Simulation summary

* wurtzite GaN (space group P63mc), defect pair of a native N interstitial and a Mn-on-Ga substitution, charge -1, spin 2, about Cs symmetry, nucleus: Ga with 4 N at 1.92 to 1.96 Å, 3.07 Å from the atom with the most spin, mean of 2 alike: PBEsol on HSE06 geometries e²qQ/h for ⁶⁹Ga -10.0 MHz, net unpaired spin inside the atomic Voronoi polyhedron 0.009 electrons